transition-state theory on r2SCAN+rVV10 (no better than guessing on published processes) gives the initial uptake of bis(ethylcyclopentadienyl)ruthenium after the inhibitor (dimethylamino)trimethylsilane (100 Pa; a full layer wherever it stays) on bare Ru(0001) versus hydroxylated monoclinic ZrO$_{2}$($\bar{1}$11), with 4.5 bridging OH per nm² (precursor partial pressure 10 Pa) (remark: this method missed its lab check on sticking probabilities; first steps on ideal surfaces, not a film's selectivity; this approach missed its lab check on selectivity; uptake on Ru(0001) is rough) a log10 of the uptake rate ratio of Ru(0001) to ZrO$_{2}$ at 150 °C of 66.1.